Crystal  Space group  Method  Result
Ba6Bi2PS  P21/c  r2SCAN+rVV10  magnetic moment 0.10 μB/atom
C₇H₁₄N₄O₅S  No. 1  r2SCAN+rVV10  energy above hull 248 meV/atom; cohesive energy 4.35 eV/atom; density 1.72 g/cm³
K₃ThF₇  No. 8  r2SCAN shifted to the HSE06 gap  refractive index at long wavelengths 1.41; electronic permittivity 1.99; refractive index at 589 nm 1.42; birefringence at long wavelengths 0.006; birefringence at 589 nm 0.006; Abbe number 91
Ca₂Au₃Al₅  No. 36  r²SCAN  mean Bader basin volume (Ca) 13.1 Å³; mean Bader basin volume (Au) 35.4 Å³; mean Bader basin volume (Al) 12.0 Å³
Mg2WCo5B2  P4/mbm  r²SCAN  field gradient Vzz (B) -0.09 ×10²¹ V/m²; field gradient's asymmetry (B) 0.79; quadrupole coupling size (B) 0.092 MHz; highest NQR line (B) 0.050 MHz
Na2TmSbTe4  P2/m  r2SCAN+rVV10  electron effective mass 0.23 m_e
Cs₂TcH₉  No. 189  r²SCAN  nearest neighbours (Tc–H) 1.66 Å; nearest neighbours (Cs–H) 2.99 Å
Na₂Pd₃O₇  No. 2  r²SCAN  electrons per atom (filled shells, Pd 4d) 7.9; band centre from the valence band top (filled shells, Pd 4d) -4.02 eV; electrons per atom (filled shells, O 2p) 4.9; band centre from the valence band top (filled shells, O 2p) -3.29 eV
MgCu₂  No. 194  r²SCAN  absorption of a small sphere in water (400 to 700 nm) 21 μm²/μm³; absorption of a small sphere in water (700 to 1350 nm) 1.3 μm²/μm³
Zr5NbRu6  Immm  r²SCAN  mean Bader basin volume (Zr) 12.9 Å³; mean Bader basin volume (Nb) 14.1 Å³; mean Bader basin volume (Ru) 20.9 Å³
ScTe₂  No. 12  r2SCAN+rVV10  resistivity times mean free path along worst axis 260 ×10⁻¹⁶ Ω m²
Tl₂PuBr₆  No. 162  r2SCAN+rVV10  field gradient Vzz (Tl) 4.68 ×10²¹ V/m²; field gradient's asymmetry (Tl) 0.00; field gradient Vzz (Br) 9.49 ×10²¹ V/m²; field gradient's asymmetry (Br) 0.04; quadrupole coupling size (Br) 70.8 MHz; highest NQR line (Br) 35.4 MHz
Ra₂AsCl  No. 166  r2SCAN+rVV10 shifted to the HSE06 gap  refractive index at long wavelengths 2.37; electronic permittivity 5.62; refractive index at 589 nm 2.80; birefringence at long wavelengths 0.015; birefringence at 589 nm 0.152; onset of direct absorption at 1 per μm 1.81 eV
CsNiMnCl6  C2  r2SCAN+U+rVV10  computed band gap 0.72 eV
Mg4Pt2Cu  R-3m  r²SCAN  formation energy -0.61 eV/atom
LaPdGe₂  No. 63  r²SCAN  field gradient Vzz (La) 3.26 ×10²¹ V/m²; field gradient's asymmetry (La) 0.02; quadrupole coupling size (La) 16.2 MHz; highest NQR line (La) 3.48 MHz
PrNiGe  No. 62  r²SCAN  mean Bader charge (Pr) 1.44 e; mean Bader charge (Ni) -0.55 e; mean Bader charge (Ge) -0.88 e
Ba₂RhIr  No. 160  r2SCAN+rVV10  field gradient Vzz (Rh) 5.49 ×10²¹ V/m²; field gradient's asymmetry (Rh) 0.00
Sr₃Mn₂O₇  No. 139  r²SCAN  mean spins with what they induce (Mn) 2.93 μB
Ag₂AuIn  No. 216  r²SCAN  mean Bader charge (Ag) 0.00 e; mean Bader charge (Au) -0.65 e; mean Bader charge (In) 0.64 e
Cs₂AgCrI₆  No. 225  r2SCAN+U+rVV10  formation energy -1.00 eV/atom
Na₃Sc₃PaSe₈  No. 166  r2SCAN+rVV10 shifted to the HSE06 gap  refractive index at long wavelengths 2.43; electronic permittivity 5.91; refractive index at 589 nm 2.39; birefringence at long wavelengths 0.251; birefringence at 589 nm 0.131; onset of direct absorption at 1 per μm 1.64 eV
ordered BaTe₀.₅S₀.₅  No. 160  r2SCAN+rVV10  hole mass (in the ab plane) 1.3 m_e; hole mass (along c) 14 m_e
SrCrF₄  No. 15  r2SCAN+U  hole mass (along b) 12 m_e; hole mass (along c) 14 m_e; hole mass (normal to the bc plane) 27 m_e